compound, case, method, remark, result
a-In–Ga–Zn–O with cation ratio In:Ga:Zn = 10:1:1, "O atom (bonded to 3 In; to 4 In without the defect; 2.26 Å from the defect) at an O vacancy (charge +2; the missing O was bonded to 3 In and 1 Zn; nearest metals Zn at 2.1 Å, In at 2.2 Å, In at 2.3 Å, In at 2.3 Å and Ga at 3.4 Å)", HSE06 on r2SCAN geometries, such values missed their lab check; a learned potential made the glass, ¹⁷O quadrupole coupling C_Q (eQV_zz/h) 4.08 MHz
"unsupported ultrathin film of alpha-phase Al2O3 (corundum, R-3c) consisting of 8 cation layers parallel to (01-12)", "indexed on a 4.8 × 4.8 × 13.0 Å cell, with 1 × (O added as a peroxide) on each face per 24 Å² cell", r2SCAN on r2SCAN+rVV10 geometries, not checked against measurements, "surface energy σ (mean of both faces, relative to the crystal and free O2 at 0 K) 2.71 J/m^2; 0 K formation energy E_f relative to bulk corundum (R-3c) and O2(g) 514.3 meV per cation; peroxide formation energy per added O, referenced to the clean slab and O2 (negative = exothermic) 1.150 eV; absolute difference in E_vac between the top and bottom surfaces 0.01 eV"
an O vacancy near the interface of amorphous HfO2 on amorphous SiO2, "2.0 Å into the amorphous HfO2 from interface 1, total charge +2, reaction: H in the O vacancy + H on a nearby anion → the vacancy + H2", HISS + transition-state theory with a kT/h prefactor, one path at one site in one model; may include a change elsewhere in the stack; not checked against measurements, log10(kf/s⁻¹) with zero-point energy correction at 125 °C 0.4; log10(kf/s⁻¹) with zero-point energy correction at 400 °C 5.7
a-In–Ga–Zn–O with cation ratio In:Ga:Zn = 2:1:2, "O atom (bonded to 1 Ga and 3 Zn at 1.91 to 2.05 Å), defect-free, quenched sample 2", r2SCAN with semicore states, such values missed their lab check; a learned potential made the glass, ¹⁷O quadrupole coupling C_Q (eQV_zz/h) -1.35 MHz
clean c-TaN(100) with a distorted structure, "C atom (bonded to 3 H and C) of intact adsorbed EtSH, coverage 0.65 per nm²", r2SCAN+rVV10, "the thin slab distorts; the surface is metastable, as it has a lower form", bond length d(C-H) 1.09 Å; C–C bond length 1.51 Å; vertical distance above the highest heavy atom of the adsorbate-free surface 4.1 Å
disordered RuO2 adlayer on Ru(0001) with surface OH coverage of 3.8 per nm² (model of native RuOx on Ru), "reaction O-H* + Ru(EtCp)2 → O-Ru(EtCp)* + EtCpH (Ru(EtCp)2 = bis(ethylcyclopentadienyl)ruthenium) at a full inhibitor layer of (dimethylamino)trimethylsilane (bound by SiMe3(NMe2) + H* → SiC3H9* + C2H7N; 2.5 per nm²), 1.57 nm² cell, gas at 10 Pa", transition-state theory on r2SCAN+rVV10, "not checked against measurements; a lower path may exist; a surface atom is drawn up, over an unknown barrier; an unconfirmed saddle; one patch of a glass that a learned potential made; with estimated vibrations", "kB T² d ln k/dT for the reaction from the adsorbed state at 250 °C 3.31 eV; lg(A/s⁻¹) for the forward reaction of the adsorbed reactant, T = 250 °C 12.6; log10[k(250 °C)/s⁻¹] for the adsorbed precursor state reacting -19.3; log10 of the reverse rate constant in s⁻¹ at 250 °C 5.2; log10 of the reactive sticking coefficient at 250 °C -31.8"
"Si(001)-(2×1):H with one P atom immediately below the reaction site, which is itself not part of the H coverage", "reaction SiH2Cl2(g) → SiH2Cl* + Cl* (dissociative adsorption) at the two atoms of one dimer (bare Si and bare Si), 2.36 nm² cell", HSE06-D3(BJ)//r2SCAN+rVV10, not checked against measurements; its electronic state is in doubt, "reaction energy with the separated reactants as the zero of energy, to the product -1.66 eV"
Σ5 (430)/(100)[001] asymmetric tilt grain boundary in fluorite CoSi2, -, RPBE, not checked against measurements; may include another fault beside the boundary; a lower structure may exist, γGB 0.848 J/m^2